Simulation summary

| crystal | space group | case | theory | remark | result |
|---|---|---|---|---|---|
| amorphous In-Ga-Zn-O (In:Ga:Zn = 3:1:1) | - | O atom (neighbours In at 2.15 Å (which has 5 O), In at 2.17 Å (4 O), In at 2.24 Å (5 O), In at 2.43 Å (7 O); 2.84 Å from the defect) at an O vacancy holding two H (charge 0; as two H on metals; the missing O was bonded to 3 In; nearest metals In at 2.0 Å, In at 2.2 Å, In at 2.5 Å, Zn at 2.6 Å and In at 3.6 Å) | HSE06 on r2SCAN geometries | such values missed their lab check; a learned potential made the glass; the sign means little, as η is near 1 | C_Q(¹⁷O) 3.40 MHz; EFG asymmetry parameter η 0.87 |
| Rh_2 on β-Si3N4(10-10) (4.5 NH2 nm⁻² and 4.5 NH nm⁻²) | - | lowest-energy isomer identified, without surface reaction | r2SCAN+rVV10 | this method missed its lab check; an atom lies within the surface; may include a change of the surface itself | E_b = [n E_adatom/slab − E_cluster/slab − (n − 1) E_slab]/n 0.38 eV; E_(N−1) + E_1 − E_N (adsorbed clusters and isolated adatom) 0.77 eV |
| LuRu | Pm-3m | r2SCAN structure | r2SCAN + SOC | - | ρ₀ × λ, isotropic constant electron mean free path 7.02 ×10⁻¹⁶ Ω m² |
| ZrCp(NMe2)3 adsorbed on hydroxylated monoclinic HfO2(-111), with 2.3 terminal OH, 2.3 bridging OH and 2.3 H2O per nm² | - | adsorbed as the whole molecule, 0.76 per square nanometre | ωB97M-V//r2SCAN+rVV10 | not checked against measurements | adsorption energy, negative when adsorption is favourable -1.06 eV |
| gas-phase reaction W(NEt2)6 → WH(NEt2)5 + EtN=CHMe | - | - | ωB97M(2)//PBE0-D3(BJ) | not checked against measurements | enthalpy of activation, ΔH‡, at T = 298 K for one step 235.2 kJ/mol |
| the aqueous cleavage of the Si-N bond of Si(OH)3-NH2 (a cluster model of silicon nitride) by water (helped by ethylenediamine) | - | 3 further explicit waters, etchant at 1 mol/L, associative path | ωB97M-V/SMD//B3LYP-D4 | this method missed its lab check; ωB97M-V's Si-N barriers are far below those from measured etch rates | ΔG‡ at 25 °C (maximum rise in G from the reactants or any prior minimum) 42.0 kJ/mol; decadic logarithm of the Eyring–Polanyi rate per bond in s⁻¹ at 25 °C with etchant at 1 mol dm⁻³ 5.4; log k_2 (Eyring, per bond, k_2 in M⁻¹ s⁻¹, 25 °C, infinite dilution) 5.4 |
| wurtzite Ga0.75Sc0.25N with 16.7% Gd on the cation sublattice | - | fully relaxed, one Ga28Sc12Gd8N48 SQS, lowest unconstrained polarization switching pathway found for 48 f.u. | r2SCAN | not checked against measurements | energy barrier for polarization reversal 56.8 meV per formula unit |
| the gas-phase reaction SnFCl3 → SnCl3 + F | - | - | ωB97M-V//PBE0-D3(BJ) | - | bond dissociation energy at 298 K (as an enthalpy) 450.3 kJ/mol; Gibbs free energy of reaction at 298 K and 1 bar 408 kJ/mol; Gibbs free energy of reaction at 500 K and 1 bar 380 kJ/mol; Gibbs free energy of reaction at 700 K and 1 bar 351 kJ/mol |
| NiCp2 adsorbed on α-cristobalite SiO2(101) with 4.9 single silanols per nm² | - | adsorbed as the whole molecule, 0.61 per square nanometre | r2SCAN+rVV10 | this method missed its lab check | adsorption energy, negative when adsorption is favourable -0.70 eV |
| antipolar o-HfO2 (Pbca) with 6.25% of cation sites occupied by La and 3.12% by W | - | σ = 0, single SQS configuration, Hf29La2WO64 | r2SCAN+rVV10 | not checked against measurements | energy relative to the polar o-phase (Pca2_1) -19.9 meV per formula unit |
| HF-promoted aqueous-phase hydrolysis of the Si-Ge linkage in the Si(GeH3)(OH)2-GeH3 cluster representing SiGe | - | 3 more waters included explicitly, 1 mol dm⁻³ etchant, proceeds directly with no adduct | ωB97M-V/SMD//B3LYP-D4 | this method missed its lab check | complexation free energy at 25 °C (reactant complex minus separated reactants) 22.4 kJ/mol; relative free energy of the first TS at 25 °C (Si–O formation, Si–Ge rupture and H transfer, separated reactants taken as zero) 85.8 kJ/mol; G(intermediate) − G(separated reactants) at 25 °C (bond broken, new group on the center) 71.1 kJ/mol; relative free energy of the product complex (PC) at 25 °C, with the sum of the isolated reactants set to zero -71.3 kJ/mol |
| gas-phase dissociative ionization e⁻ + Si(tBu)Cl3 → SiCl3⁺ + tBu + 2 e⁻ | - | - | ωB97M-V//ωB97X-D3(BJ) | not checked against measurements | thermochemical threshold at 0 K 11.48 eV |